With r²SCAN, we obtain for CaSrRbO6I [R3, No. 146] (at 10 GPa) a volume of 14.3 Å³ per atom.

Calculations on NbTiZr2N4 [P3m1, No. 156] with HSE06 yield a volume of 10.9 Å³ per atom.

Calculations on AlGa4As2N3 [P1, No. 1] with PET-OMat-S+D3(BJ) (machine-learned potential) yield a volume of 15.0 Å³ per atom.

With PBEsol, we obtain for RuAgO3 [Pmmm] a volume of 11.8 Å³ per atom.

Calculations on TiZrO4 [Pc, No. 7] with r²SCAN yield a volume of 11.0 Å³ per atom.

Calculations on BiSF [Pnma, No. 62] with HSE06+D3(BJ) yield a volume of 18.0 Å³ per atom.

With PBEsol, we obtain for AlCo2Sc2 [Immm, No. 71] a volume of 15.4 Å³ per atom.

With SevenNet-l3i5 (machine-learned potential), we obtain for Sn2CaSrO6 [Pmc2_1, No. 26] a volume of 13.3 Å³ per atom.